DFT results

r2SCAN+D3(BJ) predicts that NbLaSe₄ [I4₁/a] has a conduction-band effective mass of 1.49 m_0.
LDA gives Al₂BiLaO₆ [Imm2] (remark: doubtful: this method may have relaxed the cell to another structure than the given one) a conduction-band effective mass of 0.31 m_0.
HISS gives In2ZnZrN4 [Pm] a conduction-band effective mass of 0.26 m_0.
r2SCAN predicts that Cd2HgSSe2 [P1] has a conduction-band effective mass of 0.06 m_0.
PBEsol gives ZnHg₂CdS₄ [R3m] (remark: doubtful: the gap is so narrow that the bands may be inverted) a conduction-band effective mass of 0.04 m_0.
rev-vdW-DF2 gives AlGaTeS [P3m1] a conduction-band effective mass of 0.20 m_0.
r2SCAN gives Rb2CaBrClI2 [Immm] a conduction-band effective mass of 0.35 m_0.
PBEsol predicts that Cu₂SiSe₃ [Cmc2₁] has a conduction-band effective mass of 0.08 m_0.
r2SCAN predicts that Tl₂SeI₄ [I4/mmm] has a conduction-band effective mass of 0.46 m_0.
r2SCAN+D3(BJ) gives Mo₃S₃Se₂Te [Cm] (remark: doubtful) a conduction-band effective mass of 0.66 m_0.
PBEsol predicts that TiAs₂O₆F₂ [P-3m1] (remark: doubtful) has a conduction-band effective mass of 0.86 m_0.
LDA gives YCuTe₂ [I-42d] a conduction-band effective mass of 0.94 m_0.